First-principles data

| compound | system | functional | remark | result |
|---|---|---|---|---|
| Hf(CH₃O)* → Hf* + CH₃O* on the Hf/N-terminated HfN(100) surface | - | harmonic transition-state theory on rev-vdW-DF2 | this method missed its lab check on barriers | log10 of the forward rate constant in s⁻¹ at 200 °C -1.7; log10 of the forward rate constant in s⁻¹ at 300 °C 0.8; log10 of the forward rate constant in s⁻¹ at 400 °C 2.5; log10(k_rev/s⁻¹) at 300 °C, per site at unit coverages 6.9 |
| reaction AlCpCl* → Al(Cp)* + Cl* on Al/Cu-terminated η2-CuAl(001) (axes b < c < a) | - | harmonic transition-state theory on rev-vdW-DF2 | this method missed its lab check on barriers | log10 of the forward rate constant in s⁻¹ at 200 °C 9.8; log10 of the forward rate constant in s⁻¹ at 300 °C 10.3; log10 of the forward rate constant in s⁻¹ at 400 °C 10.6; log10(k_rev/s⁻¹) at 300 °C, per site at unit coverages 10.4 |
| SiH₂Cl₂* → SiH₂Cl* + Cl* reaction on dmap-precovered (1.9 dmap/nm²) NiSi(111) with Ni/Si termination | 1.54 nm² cell, dmap: 1-dimethylamino-2-propoxide | harmonic transition-state theory on rev-vdW-DF2 | this method missed its lab check on clean surfaces' barriers; an adsorbed state may be short-lived; only a state on top of the layer, and a chemisorbed one may have been missed; the layer has a lower arrangement that the search missed; the barrier may be too high, as the path starts above the reactants' lowest state; only an estimate, as no saddle converged | log10 of the forward rate constant in s⁻¹ at 200 °C 6.8; log10 of the forward rate constant in s⁻¹ at 300 °C 7.6; log10 of the forward rate constant in s⁻¹ at 400 °C 8.3 |
| HCOOH(a) → HCO(a) + OH(a) on Mo(321) precovered with 2.7 × 10¹⁴ CH₂CHCH₂/cm² | slab area 1.11 × 10⁻¹⁴ cm² per cell | harmonic transition-state theory on r2SCAN+rVV10//rev-vdW-DF2 | the same calculation in rev-vdW-DF2 missed its lab check on clean surfaces' barriers | log10 of the forward rate constant in s⁻¹ at 200 °C 9.9; log10 of the forward rate constant in s⁻¹ at 300 °C 10.5; log10 of the forward rate constant in s⁻¹ at 400 °C 10.8; log10(k_rev/s⁻¹) at 300 °C, per site at unit coverages -3.6 |
| CH₃N* → CH₃* + N* over the clean Al-terminated D023-ZrAl₃(110) surface | - | harmonic transition-state theory on optB88-vdW//rev-vdW-DF2 | the same calculation in rev-vdW-DF2 missed its lab check on barriers | log10 of the forward rate constant in s⁻¹ at 200 °C -2.0; log10 of the forward rate constant in s⁻¹ at 300 °C 0.9; log10 of the forward rate constant in s⁻¹ at 400 °C 2.9; log10(k_rev/s⁻¹) at 300 °C, per site at unit coverages -3.7 |
| bond cleavage in CH₃CH₂I* to yield CH₃CHI* and H* on Ir(111) with an acetylacetonate adlayer of 3.1 ligands nm⁻² | 1.61 nm² cell, acac: acetylacetonate | harmonic transition-state theory on optB88-vdW//rev-vdW-DF2 | the same calculation in rev-vdW-DF2 missed its lab check on clean surfaces' barriers; the layer has a lower arrangement that the search missed; the layer rearranges into a higher form than its reference, and a lower one may exist; the search may have missed a lower arrangement of the layer | log10 of the forward rate constant in s⁻¹ at 200 °C -10.3; log10 of the forward rate constant in s⁻¹ at 300 °C -6.5; log10 of the forward rate constant in s⁻¹ at 400 °C -3.8; common logarithm of the reaction probability per surface collision from the gas phase at 300 °C, layer blocking not included -18.8 |
| reaction Rh(EtCp)(chd)* → Rh(cyclo[CH2CHCHCHCHCH])(EtCp)* + H* on Rh(111) precovered with 7.6 CO per nm² | 1.57 nm² cell, chd: 1,3-cyclohexadiene | harmonic transition-state theory on optB88-vdW//rev-vdW-DF2 | the same calculation in rev-vdW-DF2 missed its lab check on clean surfaces' barriers; may be too fast, as any rise to the separated fragments isn't counted | log10 of the forward rate constant in s⁻¹ at 200 °C 6.8; log10 of the forward rate constant in s⁻¹ at 300 °C 7.9; log10 of the forward rate constant in s⁻¹ at 400 °C 8.7 |
| SiH₂Cl₂* → SiH₂Cl* + Cl* step on Co/Si-terminated CoSi(100) carrying 3.2 preadsorbed N,N'-dimethylacetamidinate (Me-amd) ligands per nm² | 1.56 nm² cell, Me-amd: N,N'-dimethylacetamidinate | harmonic transition-state theory on optB88-vdW//rev-vdW-DF2 | the same calculation in rev-vdW-DF2 missed its lab check on clean surfaces' barriers; it may split as it lands; the layer has a lower arrangement that the search missed | log10 of the forward rate constant in s⁻¹ at 200 °C 5.7; log10 of the forward rate constant in s⁻¹ at 300 °C 6.6; log10 of the forward rate constant in s⁻¹ at 400 °C 7.1 |